Simulation summary

We ran DFT (PBEsol) on cubic CeOs4P12 (Im-3) and found that its density is 8.11 g/cm³.

When orthorhombic ZnGeClF3 (Pnma) is calculated with r²SCAN+D4, the density is 3.76 g/cm³.

When β-lead tellurite is calculated with r²SCAN+rVV10, the density is 7.63 g/cm³, the energy above competing phases is -13 meV/atom and the cohesive energy is 4.10 eV/atom. In the lab, PbTeO3 (plumbotellurite, α, orthorhombic) shows a density of 7.2 g/cm³.

When BaGe5 (Imma) is calculated with r²SCAN+rVV10, the density is 5.94 g/cm³, the energy above competing phases is 104 meV/atom, the cohesive energy is 3.97 eV/atom and the states at Fermi level is 0.23 per eV per atom.

We ran r²SCAN+rVV10 on orthorhombic CsNbS3 (Cmc21) and found that its density is 3.78 g/cm³, its energy above competing phases is -13 meV/atom and its cohesive energy is 4.69 eV/atom.

When Hf2In5 (P4/mbm) is calculated with r²SCAN+rVV10, the density is 9.65 g/cm³, the energy above competing phases is -41 meV/atom, the cohesive energy is 4.06 eV/atom and the states at Fermi level is 0.46 per eV per atom.

When tetragonal LuNi4P2 (P42/mnm) is calculated with DFT (r2SCAN), the density is 9.04 g/cm³, the energy above competing phases is -10 meV/atom, the cohesive energy is 5.11 eV/atom and the states at Fermi level is 0.66 per eV per atom.

We ran DFT (r2SCAN) on cubic LuRh3H8 (Pm-3m) and found that its density is 9.02 g/cm³, its cohesive energy is 3.49 eV/atom and its states at Fermi level is 0.134 per eV per atom.